First-principles data

## hexagonal PdCu₆Zn intermetallic in P6̄m2, No. 187, point defect Mn_Pd, substituted fraction x = 1/6
r²SCAN+rVV10 results
remark: doubtful: it includes the strain energy of another functional's geometry
substitution energy: 0.24 eV